Q: What does HSE06 give for C_i near the nitrided SiO<sub>2</sub>/4H-SiC(11-20) interface (2.3 Å into the 4H-SiC from interface 2, bonded to 1 C + 1 N + 1 Si at charge +2, bonded to 4 Si at charge -1) (remark: one site in one model; shallow levels aren't counted; the defect moves or rebonds away from this site; its depth differs with its charge)?
A: The trap charge state in equilibrium with E<sub>F</sub> at E<sub>v</sub> of 4H-SiC is 1 e and the equilibrium defect charge with E<sub>F</sub> aligned to the bottom of the conduction band of 4H-SiC is -1 e.